Simulation summary

With r2SCAN+U, we obtain for NH4NiGa2(PO4)3·2H2O (C2/c) a calculated band gap of 4.7 eV.
Calculations on K₂SBr₂Cl₄ (I4/m, #87) with HSE yield a calculated band gap of 2.3 eV.
Calculations on Ni₃Pt₂ (Pm, #6) with HSE yield a calculated band gap of 0.0 eV.
Calculations on Ni₂Rh₂GeSi (P4mm, #99) with r²SCAN yield a calculated band gap of 0.0 eV.
Calculations on Ca₂Fe₂C₃ (C2/m, #12) with r²SCAN yield a calculated band gap of 0.0 eV.
With HSE, we obtain for CuV₂F₁₂ (P-1, #2) a calculated band gap of 3.5 eV.
With HSE, we obtain for SrLuCuTe₃ (Cmcm, #63) a calculated band gap of 1.2 eV.
Calculations on Bi₂SnF₈ (C2/m, #12) with HSE yield a calculated band gap of 5.3 eV.
With HSE, we obtain for LaTiSbO₆ (P312, #149) a calculated band gap of 4.7 eV.
Calculations on Ca3Rh2Zn9 (Immm) with r²SCAN yield a calculated band gap of 0.0 eV.
Calculations on antifluorite Na₂S with HSE yield a calculated band gap of 3.5 eV.
Calculations on Cs₂NiWS₄ (Fddd, #70) with r2SCAN+rVV10 yield a calculated band gap of 0.9 eV.
With HSE, we obtain for Se₂S (P1, #1) a calculated band gap of 2.4 eV.
Calculations on CmIO5 (C2/c) with HSE yield a calculated band gap of 2.9 eV.
Calculations on Ag₃(AsF₆)I₂ (C2/m, #12) with HSE yield a calculated band gap of 2.8 eV.
With r2SCAN+U+rVV10, we obtain for KAgMnBr₆ (P312, #149) a calculated band gap of 0.1 eV.
Calculations on Rb₃LaNp₂Te₆ (C2/m, #12) with r2SCAN+rVV10 yield a calculated band gap of 0.9 eV.
Calculations on Ca₃In₂Ge₃ (Cmcm, #63) with HSE yield a calculated band gap of 0.0 eV.
Calculations on Ca3PtO6 (R-3) with r²SCAN yield a calculated band gap of 0.0 eV.
Calculations on RbCr5S8 (C2/m) with HSE yield a calculated band gap of 2.0 eV.
With r²SCAN, we obtain for SrCaCu4Ge2 (P-6m2) a calculated band gap of 0.0 eV.
With HSE, we obtain for TiNb₄Te₈ (P6₃/mmc, #194) a calculated band gap of 0.0 eV.
Calculations on BaCrSn₂F₈ (P-1, #2) with HSE yield a calculated band gap of 3.5 eV.
With HSE, we obtain for Ba₂YAlO₅ (P2₁/c, #14) a calculated band gap of 5.4 eV.